Task: estimate the r2SCAN+rVV10 result for orthorhombic CuOHBr in #61.
Answer: average volume per atom 14.7 Å^3/atom

Task: estimate the r2SCANh result for monoclinic FeBiSiO5 in #9.
Answer: average volume per atom 11.9 Å^3/atom

Q: What does DFT (r2SCAN) give for orthorhombic CoFe3B3 in #26?
A: The average volume per atom is 8.5 Å^3/atom.

Task: estimate the DFT (r2SCAN) result for triclinic Zr2Cu2O5 in #2.
Answer: average volume per atom 14.8 Å^3/atom

Task: estimate the r2SCAN+rVV10 result for MgNi4S5 in P-6m2.
Answer: average volume per atom 14.5 Å^3/atom

Q: What does DFT (r2SCAN) give for IrCuZn3 in Cmmm?
A: The average volume per atom is 13.2 Å^3/atom.

Q: What does DFT (r2SCAN) give for tetragonal GaNi6Co in #123?
A: The average volume per atom is 10.9 Å^3/atom.

Task: estimate the r2SCAN+rVV10 result for Bi7CoO6(BO3)4 in P1.
Answer: average volume per atom 14.9 Å^3/atom

Q: What does DFT (r2SCAN) give for monoclinic HfGaAuO3 in #14?
A: The average volume per atom is 13.1 Å^3/atom.

Q: What does hybrid DFT (HSE06) give for monoclinic RhSc2O5 in #15?
A: The average volume per atom is 11.5 Å^3/atom.

Task: estimate the r2SCAN+U result for cubic Ru2Mg2Cu3NaO12 in #201.
Answer: average volume per atom 10.1 Å^3/atom

Task: estimate the DFT (r2SCAN) result for PtF2 in P21/c.
Answer: average volume per atom 14.6 Å^3/atom

Task: estimate the DFT (r2SCAN) result for WMnCo2 in Cmcm.
Answer: average volume per atom 12.8 Å^3/atom

Task: estimate the DFT (r2SCAN) result for trigonal Mg4Y2C3Se in #164.
Answer: average volume per atom 16.0 Å^3/atom

Q: What does r2SCAN+U give for tetragonal Ti7Fe16O32 in #81?
A: The average volume per atom is 11.3 Å^3/atom.

Task: estimate the DFT (r2SCAN) result for trigonal Al3AgO5 in #164.
Answer: average volume per atom 10.0 Å^3/atom

Q: What does DFT (r2SCAN) give for monoclinic NbLi5O4 in #11?
A: The average volume per atom is 8.5 Å^3/atom.

Task: estimate the DFT (r2SCAN) result for tetragonal ScZnO2 in #115.
Answer: average volume per atom 12.5 Å^3/atom

Task: estimate the DFT (r2SCAN) result for cubic PtNiCo6 in #225.
Answer: average volume per atom 11.5 Å^3/atom

Task: estimate the DFT (r2SCAN) result for Zn2GeN2 in P1.
Answer: average volume per atom 12.3 Å^3/atom

Q: What does r2SCAN+rVV10 give for tetragonal ordered BiTe0.5Se2.5 in #139?
A: The average volume per atom is 30.0 Å^3/atom.

Q: What does hybrid DFT (HSE06) give for triclinic Li3Fe2P4O14 in #1?
A: The average volume per atom is 11.7 Å^3/atom.

Q: What does r2SCAN+U give for Li3FeO4 in Pmn21?
A: The average volume per atom is 10.3 Å^3/atom.

Task: estimate the r2SCAN+rVV10 result for CdGaAsO in P-1.
Answer: average volume per atom 19.1 Å^3/atom

Q: What does r2SCAN+rVV10 give for Tl2YCuSe3 in P63/mmc?
A: The average volume per atom is 26.3 Å^3/atom.

Q: What does r2SCAN+U give for monoclinic FeCu2F6 in #14?
A: The average volume per atom is 11.6 Å^3/atom.

Q: What does r2SCAN+U give for monoclinic WLaBa2O6 in #14?
A: The average volume per atom is 16.1 Å^3/atom.

Q: What does DFT (r2SCAN) give for trigonal PaCmFe4 in #164?
A: The average volume per atom is 16.4 Å^3/atom.

Q: What does DFT (r2SCAN) give for orthorhombic Fe10SmSi2 in #71?
A: The average volume per atom is 13.1 Å^3/atom.

Q: What does DFT (r2SCAN) give for tetragonal NiCdNa4O3 in #123?
A: The average volume per atom is 14.8 Å^3/atom.

Task: estimate the r2SCAN+U result for Ni3IrO5 in P21/c.
Answer: average volume per atom 9.6 Å^3/atom

Q: What does DFT (r2SCAN) give for hexagonal Nb3InO6 in #182?
A: The average volume per atom is 12.4 Å^3/atom.